Calculated properties

Formula; Symmetry; Case; Functional; Remark; Result
amorphous ternary oxide containing gallium and zinc in a mole ratio of 1 to 1; -; "O atom (bonded to 3 Ga; 2.94 Å from the defect) at interstitial H (charge +1; as a hydroxyl; nearest metals Zn at 2.3 Å, Ga at 2.6 Å, Ga at 2.6 Å, Zn at 2.6 Å and Zn at 2.7 Å)"; r2SCAN; "such values missed their lab check; a learned potential made the glass"; "¹⁷O quadrupole coupling constant (C_Q) 5.49 MHz; ηQ 0.22"
nickel monosilicide; Pnma, No. 62; Al–C complex, with Al substituting for Si and C sitting off-center in the Ni vacancy,, MnP-type structure, 96-site supercell, pair separation 2.02 Å, ideal site separation 2.26 Å, 1 shared host neighbour(s), C coordinated by 3 Si and 1 Ni; PBEsol on rescaled r2SCAN geometries; "not checked against measurements; may include binding to the vacancy beside C; the interaction reaches far, so further shells and periodic images may matter"; E_bind (> 0 attractive, < 0 repulsive) 0.239 eV
hydroxylated wurtzite ZnO(0001), with 5.6 bridging OH per nm²; -; "surface O atom (bonded to 2 H and Zn; donating an H bond to Cl, donating an H bond to O; 0.7 Å above the adsorbate-free surface's top heavy atom) beside reacted SiHCl3 (split into Cl2HSi (on O) and Cl (on Zn)), coverage 0.92 per nm²"; PBEsol ΔSCF on r2SCAN+rVV10 geometries; "its lab check passed, but had no case like this; the slab has an unscreened polarization field; the slab's own field lowers the top's lines by roughly 0.2 eV against the substrate's; other products may be lower"; "O 1s core-level binding energy (CLBE, from the surface's pre-adsorption vacuum level, aligned to one measured peak) 536.22 eV; O 1s core-level shift with respect to the substrate line 2.70 eV"
tin adatom on ruthenium (0001); -; -; r2SCAN+rVV10; -; "adatom–Ru bond length (shortest) at the most stable site 2.69 Å; height h at the preferred adsorption site, above the top atom of the clean surface 2.14 Å; net Bader charge at the lowest-energy adsorption site 0.36 e; adatom local spin magnetic moment, magnitude, by Hirshfeld analysis at the energetically most favourable site 0.00 μB; hcp versus fcc hollow energy difference, hcp minus fcc -0.076 eV"
cyclo[C(CHCH3)CHCHCHCH] adsorbed on Si-terminated NiSi2(111) precovered with 15.6 Si per nm²; -; in-plane cell area 1.15 nm²; rev-vdW-DF2; "the surface itself rearranges; the layer rearranges into a lower form than its reference"; "net adsorbate charge (Bader partitioning of the electron density) -1.13 e; adsorbate-induced work function change -0.68 eV; wavenumber of the stiffest harmonic adsorbate mode 3124 cm⁻¹"
(OH + H)/AlN(10-10) at full coverage (one OH atop each surface Al, one H atop each surface N); -; band of the Al-O stretch of OH bonded to Al and Mo (one mode per cell) at the reacting site after the step O-H* + MoO2Cl2 → O-MoO2Cl* + HCl, in-plane cell area of 0.9 nm²; rev-vdW-DF2; the product may have lower forms; ν̃_harm 727 cm⁻¹
gaseous GaH(OiPr); -; name: hydrido(isopropoxo)gallium; G0W0@ωB97X-D3(BJ)//ωB97X-D3(BJ); not checked against measurements; "negative of the energy of occupied level 1 relative to vacuum, counted from the highest, degenerate levels grouped 7.9 eV; negative of the energy of occupied level 2 relative to vacuum, counted from the highest, degenerate levels grouped 10.2 eV; negative of the energy of occupied level 3 relative to vacuum, counted from the highest, degenerate levels grouped 10.4 eV; negative of the energy of occupied level 4 relative to vacuum, counted from the highest, degenerate levels grouped 11.0 eV; negative of the energy of occupied level 5 relative to vacuum, counted from the highest, degenerate levels grouped 12.1 eV; negative of the energy of occupied level 6 relative to vacuum, counted from the highest, degenerate levels grouped 12.7 eV"
initially bare rutile GeO2(110), after replacing 5.6 O per nm² by S; -; surface area of 1.07 nm² per cell; rev-vdW-DF2//r2SCAN+rVV10; "a rebuilt layer, which a real surface needn't reach; sensitive to the slab's thickness"; modification-induced vacuum level shift, measured against the potential deep inside the slab -0.26 eV
fluorinated monoclinic HfO2(001), with 7.6 bridging F per nm²; -; "surface O atom (bonded to O and 3 Hf; 2.8 Å below the adsorbate-free surface's top heavy atom) beside reacted F2 (split into 2 × F (on Hf)), coverage 0.95 per nm²"; PBEsol ΔSCF on r2SCAN+rVV10 geometries; "its lab check passed, but had no case like this; one of several forms of this termination; the surface is metastable, as it has a lower form; other products may be lower; less sure, as electrons probably drifted into a level that the hole pulls down"; "O 1s core-level binding energy (CLBE, from the surface's pre-adsorption vacuum level, aligned to one measured peak) 539.48 eV; O 1s core-level shift with respect to the substrate line 2.97 eV"
additional H atom in a-Ta4N; -; in one cell, at the highest saddle of the easiest endless path, with nearby atoms Ta 1.79, Ta 1.92, Ta 1.98, N 2.04 Å away; r2SCAN; a learned potential made the glass; "QTAIM charge on H -0.64 e; approximate volume change per added H atom 2.3 Å3; maximum atomic displacement in the host (occurring for Ta) 0.09 Å"
CdTe (F-43m) with As replacing 6.25% of the Te atoms (9.0×10²⁰ cm⁻³); -; non-SOC calculation, ordered array of charge-neutral dopants, undoped r2SCAN+rVV10 cell parameters; r2SCAN; the same calculation in HSE06 missed its lab check; "absorption-edge blueshift 0.267 eV; m*h,opt 0.632 m₀; bare free-carrier plasmon energy 1.40 eV"
C-doped Σ9 (114)[1-10] symmetric tilt grain boundary in fcc Rh; -; interstitial site, solute coverage 3.26 atoms/nm²; r2SCAN; -; "d_min(C-Rh) 2.02 Å; net Bader charge of the C solute atom -0.56 e; solute-induced expansion normal to the boundary (relative to the clean boundary) 0.16 Å"
gas-phase abstraction from B(CH3)3 by atomic chlorine to form B(CH2)(CH3)2 and HCl; -; -; CCSD(T)//ωB97X-D3(BJ); "the same calculation in ωB97M-V missed its lab check on activation energies; a lower saddle may exist"; 298 K activation enthalpy for the doublet channel measured from the separated-reactant asymptote -12.2 kJ mol⁻¹
silicon; -; Si_i-Bi_Si, charge 0, spin 1/2, about Cs symmetry, nucleus: Si with 4 Si at 2.33 to 2.37 Å, 5.27 Å from the atom with the most spin, mean of 2 alike; DD-PBE0 on HSE06 geometries; the isotropic part lacks core polarization; "isotropic hyperfine constant a(²⁹Si) -22.3 MHz; anisotropic part b of the silicon-29 hyperfine interaction (where A∥ = a + 2b) -1.40 MHz"
the gas-phase ligand exchange WH3(O)F + BH3 → WH4(O) + BH2F; -; -; collision-limit rate theory on ωB97M-V//ωB97X-D3(BJ); "not checked against measurements; no saddle was found, and the real rate may be far lower"; "log10 of an upper limit on the reaction probability per collision at 100 °C in the high-pressure limit -5.8; log10 of an upper limit on the reaction probability per collision at 200 °C in the high-pressure limit -4.4; log10 of an upper limit on the reaction probability per collision at 300 °C in the high-pressure limit -3.6; log10 of an upper limit on the reaction probability per collision at 400 °C in the high-pressure limit -2.9"
dititanium nitride; P42/mnm, No. 136; S_i defect, host N forced off its site and replaced there by S, exposed to 1 bar S2 gas, compound formation suppressed; RPBE on rescaled r2SCAN geometries; "not checked against measurements; the lowest interstitial has a host atom off its site, which may take a high barrier to reach; in the undisturbed crystal it would dissolve less, bind to vacancies more strongly and perhaps move faster; beyond the dilute limit, so only a formal value"; log₁₀ solubility of S (S/host atomic ratio) at 100 °C -1.5
elementary step H2O* → OH* + H* over Mo(321) in the presence of 1.2 adsorbed PhEt molecules per nm²; -; 1.67 nm² cell, PhEt: ethylbenzene; harmonic transition-state theory on RPBE//rev-vdW-DF2; any barrier to entering the layer is left out; log10 of the reactive sticking probability at 300 °C, assuming no blocking by the layer -4.4
4H-silicon carbide; -; W_C defect, 4H, h-site C, charge +3, 1 unpaired electron, W relaxed away from the site like an interstitial beside a vacancy, defect density 1e20 cm⁻³, without free-carrier scattering, averaged over crystal directions; HSE06 (partly with r2SCAN force constants) + T-matrix and Boltzmann transport; "the same calculation in r2SCAN missed its lab check on dopants that give free carriers; the defect's scattering is probably a little low; leaves out scattering by the defect's spin or reorientation; from a small supercell, whose images affect the defect strongly"; LTC at 300 K with the defect modelled solely by changes in interatomic force constants 157 W/m·K
amorphous ternary oxide containing indium and gallium in a mole ratio of 3 to 1; -; "O atom (bonded to 1 In and 2 Ga; 3.21 Å from the defect) at an O vacancy (charge 0; the missing O was bonded to 2 In and 2 Ga; nearest metals Ga at 1.7 Å, In at 2.3 Å, Ga at 2.4 Å, In at 2.5 Å and Ga at 3.5 Å)"; HSE06 on r2SCAN geometries; "such values missed their lab check; a learned potential made the glass; the structure isn't a minimum in HSE06; it may ionize in a larger cell"; ¹⁷O quadrupole coupling constant (C_Q) 3.87 MHz
Al(CH3CH(CH2)CH3)2(iPr-amd) adsorbed on Al/Cu-terminated η2-CuAl(001) (axes b < c < a); -; iPr-amd: N,N'-diisopropylacetamidinate; rev-vdW-DF2; some starts fell apart, so it may be short-lived; "change in zero-point energy upon adsorption -0.01 eV; net adsorbate charge (Bader partitioning of the electron density) -1.72 e; adsorbate-induced work function change, one adsorbate per 1.48 nm² -0.42 eV; wavenumber of the stiffest harmonic adsorbate mode 3023 cm⁻¹"
H-covered Si(111); -; neutral Te atom on Si's site, 1.15 nm² cell; HSE06-D3(BJ)//r2SCAN+rVV10; r2SCAN+rVV10 missed its lab check; "energy of the substituent in the top layer relative to layer 8 (negative if favourable) 0.98 eV; layer-8-to-layer-4 segregation energy, negative if favored 0.07 eV; ΔE_seg, L8 → L1 plus desorption of that site's H as ½ H2 (negative if favourable) -1.53 eV"
Sr-Si co-doped wurtzite GaN with 8.33% Sr and 8.33% Si on the cation sites; -; zero stress, single Ga40Sr4Si4N48 SQS, homogeneous polarization switching via the nonpolar h-BN-like phase; LDA; "the same calculation in r2SCAN+rVV10 missed its lab check; real films switch at far lower fields"; "ideal coercive field from the steepest point of the switching energy profile, forward 45.2 MV/cm; intrinsic switching field from the maximum slope of the energy path, backward 47.2 MV/cm"
rhombohedral LaAlO3; R-3c; F on O's site next to Mg on Al's site, in its lowest form at each charge; r2SCAN; "rough, as the host's stress is far from linear; not checked against measurements"; "defect relaxation volume for q = 0 6.6 Å3; dE_f/dε for biaxial strain in the (001) plane, tension positive, q = 0 -139 meV/%; minimum ∂E_form/∂ε over orientations, uniaxial tension along [100] with lateral relaxation, charge state 0 -34 meV/%; highest slope of formation energy vs. tensile strain among defect orientations, uniaxial stress along [100], charge 0 -26 meV/%"
silicon at a Σ = 27 (115)[1-10] symmetrical tilt boundary in an fcc copper bicrystal; -; energetically preferred site, 1.00 nm² of boundary area per solute atom; r2SCAN; -; "shortest Si-Cu distance from the solute 2.39 Å; net Bader charge of the Si solute 0.13 e; site volume of the Si solute from Voronoi tessellation 11.2 Å3"
Al3Hf; I4/mmm; free-standing 3.05 nm thick (112) film, D022 structure, 13 atomic layers, 300 K, current along [11-1]; PBEsol on rescaled r2SCAN geometries; not checked against measurements; "ballistic Landauer conductance per unit width at μ − EF = -0.2 eV 15.1 G₀/nm; ballistic Landauer conductance per unit width at μ − EF = -0.1 eV 14.1 G₀/nm; ballistic Landauer conductance per unit width at μ − EF = +0.1 eV 12.7 G₀/nm; ballistic Landauer conductance per unit width at μ − EF = +0.2 eV 11.8 G₀/nm"
bare Pt(111); -; ordered monolayer of the phosphonic acid C2H7O3P (R-PO(OH)2 → RPO3H* + ½ H2, R = ethyl), 5 molecules per nm², 1 per cell; rev-vdW-DF2; includes a rearrangement of the surface; "mean number of adsorbate–substrate bonds 2 per molecule; average length of the bonds between the molecule's oxygen and surface platinum 2.17 Å"
pristine anatase TiO2(101); -; "surface Ti atom (bonded to 5 O, and to Cl of the adsorbate; 0.7 Å below the adsorbate-free surface's top heavy atom; one of 2 alike) beside intact adsorbed TaCl5, surface concentration Γ = 0.86 nm⁻²"; PBEsol ΔSCF on r2SCAN+rVV10 geometries; "its lab check passed, but had no case like this; less sure, as electrons probably drifted into a level that the hole pulls down; less sure for a transition metal in a compound"; Ti 2p3/2 core-level shift with respect to the substrate line -0.11 eV
bare Ir(111) surface; -; "band of the bend of CH bonded to two C and Co (mixed with the C-C stretch of CH bonded to two C and Co; the 3rd highest in wavenumber of 6 such; 2 modes per cell) at the reacting site after the step CoCp(CO)2 → Co(C5H5)(CO)* + CO*, in-plane cell area of 1.0 nm²"; r2SCAN+rVV10; "such values missed their lab check in r2SCAN+rVV10; the product may have lower forms"; intensity-weighted mean harmonic frequency 1067 cm⁻¹
single Zr adatom at an A step (with a square microfacet) of Ti(0001); -; -; RPBE; the same calculation in r2SCAN+rVV10 missed its lab check on barriers; "Ed for hopping along the lower side of the step edge 0.401 eV; step-down diffusion barrier via the hopping mechanism, relative to the upper-edge site 1.395 eV; activation energy for step descent via the exchange mechanism, starting at the upper edge 0.564 eV"
amorphous In-Ga oxide (In:Ga = 1:2); -; "O atom (bonded to 1 In and 2 Ga; 2.43 Å from the defect) at an O vacancy holding one H (charge +1; as H on metal; the missing O was bonded to 1 In and 3 Ga; nearest metals Ga at 1.9 Å, Ga at 1.9 Å, Ga at 2.2 Å, In at 2.3 Å and Ga at 3.4 Å)"; LAK on r2SCAN geometries; "such values missed their lab check; a learned potential made the glass"; ¹⁷O quadrupole coupling constant (C_Q) 5.15 MHz
gallium arsenide; -; Li_i-Cu_Ga, charge -1, C3v symmetry, local vibrational mode: the highest of 2, mainly a stretch of Cu-Li; r2SCAN; -; "ν_harm 376 cm⁻¹; harmonic mode frequency ω (64-site supercell, Brillouin zone sampled at one point) 380 cm⁻¹; harmonic frequency with ⁶Li replacing ⁷Li at the defect's Li site 403 cm⁻¹"
isolated Ag adatom at the B-type step (triangular microfacet) on Hf(0001); -; -; transition-state theory on PBEsol; the same calculation in r2SCAN+rVV10 missed its lab check on barriers; "hop frequency per pathway along the bottom of the step at 25 °C 1.3e+07 s⁻¹; hop frequency per pathway along the bottom of the step at 100 °C 1.3e+08 s⁻¹; hop frequency per pathway along the bottom of the step at 250 °C 1.7e+09 s⁻¹; hop frequency per pathway along the bottom of the step at 400 °C 7.1e+09 s⁻¹"